First-principles data

When a surface Ir atom (bonded to O and 9 Ir, and to C of the adsorbate; 1.1 Å below the adsorbate-free surface's top heavy atom; one of 2 alike) beside intact adsorbed CH2 on 0.25 ML O(fcc)/Ir(111)-(2×2) (adsorbed at an areal density of 0.98/nm²) is calculated with r²SCAN on r²SCAN+rVV10 geometries (remark: partly dissociated, with a bond stretched by over 18%; at best metastable, as a reacted form is lower), the atoms-in-molecules (AIM) charge on Ir in the ground state is 0.33 e and the QTAIM charge of Ir in the presence of the core hole, including the hole's charge is 0.16 e.